At the DLPNO-CCSD(T)/CBS//B3LYP-D4 plus ωB97M-V/SMD solvation level, the reaction in water of the HF2⁻ anion with the silicon nitride model compound Si(NHSiH3)2(NH2)-NH2 to break the Si–N bond (3 additional explicit water molecules, 1 M etchant, associative mechanism) (remark: this method missed its lab check; ωB97M-V's Si-N barriers are far below those from measured etch rates) shows a Gibbs energy barrier at 25 °C (largest rise from the reactants or any minimum reached first) of 40.2 kJ/mol and a log10 of the Eyring rate per bond in s⁻¹ (25 °C, 1 mol/L of etchant) of 5.7. According to ωB97M-V/C-PCM//B3LYP-D4, the aqueous cleavage of the Si-O bond of C8H24O4Si4 (SMILES C[Si]1(C)O[Si](C)(C)O[Si:1](C)(C)[O:2][Si](C)(C)O1, between its mapped atoms) by acid hydrolysis with H3O⁺ (3 additional explicit waters, etchant concentration 1 mol/L, direct mechanism with no adduct formation, alternative to the lowest-energy path located) (remark: this method missed its lab check; probably too high, as the hydronium must stay beside the bond) has a Gibbs energy barrier at 25 °C (largest rise from the reactants or any minimum reached first) of 102.7 kJ/mol. According to ωB97M-V/C-PCM//B3LYP-D4, wet-chemical oxidation of the Ge-H bond in GeF3-H with an aqueous H2O2 solution (microsolvated by 3 additional H2O, c(etchant) = 1 mol/L, oxidation in multiple steps) (remark: this method missed its lab check; probably too high, as this functional overestimates saddles with a long O-O bond; ωB97M-V's barriers for Ge and SiGe are far above those from measured etch rates) has a Gibbs energy barrier at 25 °C (largest rise from the reactants or any minimum reached first) of 103.4 kJ/mol and a log10 of the Eyring rate per bond in s⁻¹ (25 °C, 1 mol/L of etchant) of -5.3. At the ωB97M-V/SMD//B3LYP-D4 level, the aqueous cleavage of the Si-H bond of Si(OSiH3)3-H (a cluster model of silicon's native oxide) by NH3 (3 further explicit waters, etchant at 1 mol/L, an alternative to the lowest path found, associative path) (remark: this method missed its lab check) shows a Gibbs energy barrier at 25 °C (largest rise from the reactants or any minimum reached first) of 137.1 kJ/mol. At the ωB97M-V/SMD//B3LYP-D4 level, Si–Si bond cleavage by aqueous HF2⁻ at the (100)-like Si(OH)2-Si edge site of the H-terminated Si10 cage cluster (3 additional explicit water molecules, 1 M etchant, associative mechanism) (remark: this method missed its lab check) shows a Gibbs energy barrier at 25 °C (largest rise from the reactants or any minimum reached first) of 50.7 kJ/mol, a log10 of the Eyring rate per bond in s⁻¹ (25 °C, 1 mol/L of etchant) of 3.9 and a log10 of the second-order Eyring rate constant per bond in L mol⁻¹ s⁻¹ (25 °C, dilute limit) of 3.9. According to ωB97M-V/C-PCM//B3LYP-D4, the aqueous cleavage of the V-O bond of VO(OH)2-OVO(OH)2 (a cluster model of V2O5) by water (3 further explicit waters, in pure water, hydrolysis) (remark: this method missed its lab check; the metal has fewer neighbors than in many solids, so may react far more easily than its film; the metal may hold too few waters; ωB97M-V's barriers on metals are below measured ones; forms with a further bridge, which can be much lower, were left out) has a Gibbs energy barrier at 25 °C (largest rise from the reactants or any minimum reached first) of 89.2 kJ/mol and a log10 of the Eyring rate per bond in s⁻¹ (25 °C, in pure water) of -2.8. At the r2SCAN-D4/SMD//B3LYP-D4 level, the aqueous cleavage of the In-N bond of [In(OH)3-NH2]⁻ (a cluster model of InN in an alkali) by water (hydrolytic cleavage in neat water with 3 additional explicit waters) (remark: this method missed its lab check; the metal has fewer neighbors than in many solids, so may react far more easily than its film; the metal may hold too few waters; ωB97M-V's barriers on metals are below measured ones) shows a Gibbs energy barrier at 25 °C (largest rise from the reactants or any minimum reached first) of 31.9 kJ/mol and a log10 of the Eyring rate per bond in s⁻¹ (25 °C, in pure water) of 7.2. According to ωB97M-V/SMD//B3LYP-D4, the aqueous cleavage of the Si-O bond of Si(OH)2-O in the ring Si(OH)2O(SiH2O)3 (a cluster model of SiO2) by HF (3 further explicit waters, etchant at 1 mol/L, associative path) (remark: this method missed its lab check) has a Gibbs energy barrier at 25 °C (largest rise from the reactants or any minimum reached first) of 55.4 kJ/mol, a log10 of the Eyring rate per bond in s⁻¹ (25 °C, 1 mol/L of etchant) of 3.1 and a log10 of the second-order Eyring rate constant per bond in L mol⁻¹ s⁻¹ (25 °C, dilute limit) of 3.1. At the LC-ωPBE-D3(BJ)/SMD//B3LYP-D4 level, the aqueous cleavage of the Ge-O bond of GeH(GeH3)2-OH (a cluster model of germanium) by HF2⁻ (3 additional explicit water molecules, 1 M etchant, associative mechanism) (remark: this method missed its lab check) shows a Gibbs energy barrier at 25 °C (largest rise from the reactants or any minimum reached first) of 50.5 kJ/mol and a log10 of the Eyring rate per bond in s⁻¹ (25 °C, 1 mol/L of etchant) of 4.0. At the ωB97M-V/C-PCM//B3LYP-D4 level, Si–N bond cleavage in the silicon nitride cluster model SiF3-N(SiH3)2 by HF with acetic acid in aqueous solution (3 additional explicit water molecules, 1 M preassociated etchant, associative pathway) (remark: this method missed its lab check; ωB97M-V's Si-N barriers are far below those from measured etch rates) shows a Gibbs energy barrier at 25 °C (largest rise from the reactants or any minimum reached first, even off the path) of 40.1 kJ/mol and a log10 of the Eyring rate per bond in s⁻¹ (25 °C, 1 mol/L of preassociated etchant) of 5.8. According to r2SCAN-D4/SMD//B3LYP-D4, the aqueous cleavage of the Si-O bond of Si(OH)3-OAl(OH)2(H2O) (a cluster model of a silicate of Al) by F⁻ (3 further explicit waters, etchant at 1 mol/L, an alternative to the lowest path found, associative path) (remark: this method missed its lab check; the metal has fewer neighbors than in many solids, so may react far more easily than its film; the metal may hold too few waters; forms with a further bridge, which can be much lower, were left out) has a Gibbs energy barrier at 25 °C (largest rise from the reactants or any minimum reached first) of 61.8 kJ/mol. At the r2SCAN-D4/SMD//B3LYP-D4 level, the aqueous cleavage of the Si-N bond of Si(NH2)2(OH)-NHSiH3 (a cluster model of silicon nitride) by water (helped by acetic acid) (3 further explicit waters, etchant at 1 mol/L, an alternative to the lowest path found, associative path) (remark: this method missed its lab check; ωB97M-V's Si-N barriers are far below those from measured etch rates) shows a Gibbs energy barrier at 25 °C (largest rise from the reactants or any minimum reached first) of 56.9 kJ/mol. According to DLPNO-CCSD(T)/CBS//B3LYP-D4 plus ωB97M-V/SMD solvation, the aqueous cleavage of the Si-H bond of Si(OSiH3)(SiH3)2-H (a cluster model of silicon's native oxide) by F⁻ (3 further explicit waters, etchant at 1 mol/L, associative path) (remark: this method missed its lab check) has a Gibbs energy barrier at 25 °C (largest rise from the reactants or any minimum reached first) of 99.5 kJ/mol and a log10 of the Eyring rate per bond in s⁻¹ (25 °C, 1 mol/L of etchant) of -4.6. According to r2SCAN-D4/SMD//B3LYP-D4, aqueous-phase Si–N bond breaking by H3PO4 in silicon nitride modeled by the Si(NHSiH3)2(NH2)-NHSiH3 cluster (3 additional explicit water molecules, 1 M etchant, associative mechanism) (remark: this method missed its lab check; ωB97M-V's Si-N barriers are far below those from measured etch rates) has a Gibbs energy barrier at 25 °C (largest rise from the reactants or any minimum reached first) of 35.0 kJ/mol and a log10 of the Eyring rate per bond in s⁻¹ (25 °C, 1 mol/L of etchant) of 6.7. According to PBE0-D3(BJ)/SMD//B3LYP-D4, the aqueous reaction Zr(OH)3-OSi(OH)3 + H3PO4 (Zr–O cleavage, Zr silicate cluster model) (1 M etchant, 3 extra explicit solvent waters, competing path to the lowest found, bond from metal to incoming group forms first) (remark: this method missed its lab check; the metal has fewer neighbors than in many solids, so may react far more easily than its film; the metal may hold too few waters; ωB97M-V's barriers on metals are below measured ones; forms with a further bridge, which can be much lower, were left out) has a Gibbs energy barrier at 25 °C (largest rise from the reactants or any minimum reached first) of 48.9 kJ/mol. According to PBE0-D3(BJ)/SMD//B3LYP-D4, Si-Si bond cleavage by aqueous HF in the SiH2(OH)-Si(GeH3)3 cluster model of SiGe (3 additional explicit water molecules, 1 M etchant, associative mechanism) (remark: this method missed its lab check) has a Gibbs energy barrier at 25 °C (largest rise from the reactants or any minimum reached first) of 66.2 kJ/mol and a log10 of the Eyring rate per bond in s⁻¹ (25 °C, 1 mol/L of etchant) of 1.2. At the ωB97M-V/SMD//B3LYP-D4 level, acid attack by aqueous H3O⁺ on the silicon nitride model cluster SiF3-NHSiH3 with hydrolysis of its Si–N bond (3 additional explicit water molecules, 1 M etchant, associative mechanism) (remark: this method missed its lab check; probably too high, as the hydronium must stay beside the bond; ωB97M-V's Si-N barriers are far below those from measured etch rates) shows a Gibbs energy barrier at 25 °C (largest rise from the reactants or any minimum reached first) of 52.9 kJ/mol, a log10 of the Eyring rate per bond in s⁻¹ (25 °C, 1 mol/L of etchant) of 3.5 and a log10 of the second-order Eyring rate constant per bond in L mol⁻¹ s⁻¹ (25 °C, dilute limit) of 3.5. At the PBE0-D3(BJ)/SMD//B3LYP-D4 level, the breaking of the Ge-Si bond in a cluster model of SiGe, Ge(SiH3)3-SiH3, on reaction with HF in the aqueous phase (3 more waters included explicitly, 1 mol dm⁻³ etchant, proceeds directly with no adduct) (remark: this method missed its lab check; ωB97M-V's barriers for Ge and SiGe are far above those from measured etch rates) shows a Gibbs energy barrier at 25 °C (largest rise from the reactants or any minimum reached first) of 202.5 kJ/mol and a log10 of the Eyring rate per bond in s⁻¹ (25 °C, 1 mol/L of etchant) of -22.7. According to DLPNO-CCSD(T)/CBS//B3LYP-D4 plus ωB97M-V/SMD solvation, the Si–H bond-breaking reaction of Si(GeH3)F2–H, a cluster model for SiGe, with OH⁻(aq) (3 additional explicit water molecules, 1 M etchant, associative mechanism) (remark: this method missed its lab check; another path, with a much lower barrier, may be taken instead) has a Gibbs energy barrier at 25 °C (largest rise from the reactants or any minimum reached first) of 80.3 kJ/mol and a log10 of the Eyring rate per bond in s⁻¹ (25 °C, 1 mol/L of etchant) of -1.3. At the PBE0-D3(BJ)/SMD//B3LYP-D4 level, the aqueous cleavage of the Si-O bond of Si(NH2)(OH)2-OSiH3 (a cluster model of silicon oxynitride) by water (3 further explicit waters, in pure water, associative path) (remark: this method missed its lab check; probably overstates the barrier, as another protonated group would leave first) shows a Gibbs energy barrier at 25 °C (largest rise from the reactants or any minimum reached first) of 65.5 kJ/mol and a log10 of the Eyring rate per bond in s⁻¹ (25 °C, in pure water) of 1.3. At the LC-ωPBE-D3(BJ)/SMD//B3LYP-D4 level, the wet-etch step in which aqueous NH2OH, reacting through its O, breaks the Si-O bond of SiF3-OSi(OH)3 (cluster model for SiO2) (3 additional explicit water molecules, 1 M etchant, associative mechanism) (remark: this method missed its lab check; a lower path may exist) shows a Gibbs energy barrier at 25 °C (largest rise from the reactants or any minimum reached first) of 42.2 kJ/mol and a log10 of the Eyring rate per bond in s⁻¹ (25 °C, 1 mol/L of etchant) of 5.4. According to ωB97M-V/SMD//B3LYP-D4, the aqueous cleavage of the Si-Si bond of SiH(OH)2-SiH3 (a cluster model of silicon) by HF (3 further explicit waters, etchant at 1 mol/L, an alternative to the lowest path found, associative path) (remark: this method missed its lab check) has a Gibbs energy barrier at 25 °C (largest rise from the reactants or any minimum reached first) of 77.5 kJ/mol. According to ωB97M-V/C-PCM//B3LYP-D4, the aqueous cleavage of the Si-O bond of Si(CH3)(OH)2-OSi(OH)3 (a cluster model of a low-k organosilicate) by HF with H3O⁺ (3 further explicit waters, etchant at 1 mol/L, its parts already together, associative path) (remark: this method missed its lab check) has a Gibbs energy barrier at 25 °C (largest rise from the reactants or any minimum reached first) of 49.2 kJ/mol and a log10 of the Eyring rate per bond in s⁻¹ (25 °C, 1 mol/L of preassociated etchant) of 4.2. According to ωB97M-V/SMD//B3LYP-D4, hydrolytic cleavage of the silicon–carbon bond in SiF3-CH(SiH3)2 (a molecular model for SiC or SiCO) by liquid water (extra explicit H2O: 3, medium: pure water, path: associative, not the lowest found) (remark: this method missed its lab check) has a Gibbs energy barrier at 25 °C (largest rise from the reactants or any minimum reached first) of 152.6 kJ/mol.